Simulation summary

FeIn2Te4 (I-42m) | r2SCAN+rVV10 | field gradient Vzz (Te) -28.9 ×10²¹ V/m² | field gradient's asymmetry (Te) 0.49
TiTaMo (Cmcm) | DFT (r2SCAN) | field gradient Vzz (Ti) 2.63 ×10²¹ V/m² | field gradient's asymmetry (Ti) 0.69 | quadrupole coupling size (Ti) 15.7 MHz | highest NQR line (Ti) 3.20 MHz | field gradient Vzz (Ta) -6.28 ×10²¹ V/m² | field gradient's asymmetry (Ta) 0.36